dried amorphous SiO2, with strained, exposed Si and 1.4 free OH per nm², reaction O-H* + Si2Cl6 → O-Si(SiCl3)Cl2* + HCl (first ligand exchange; SiCl3 = trichlorosilyl), 1.45 nm² cell by transition-state theory on rev-vdW-DF2//r2SCAN+rVV10 (remark: r2SCAN+rVV10 missed its lab check on barriers; may bind too strongly, as part of the slab is held; one patch of a glass that a learned potential made) => log10 of the rate constant of crossing the barrier in s⁻¹ (from the adsorbed state, 100 °C) -0.1, log10 of the rate constant of crossing the barrier in s⁻¹ (from the adsorbed state, 200 °C) 2.2, log10 of the rate constant of crossing the barrier in s⁻¹ (from the adsorbed state, 300 °C) 3.8, log10 of the rate constant of crossing the barrier in s⁻¹ (from the adsorbed state, 400 °C) 4.9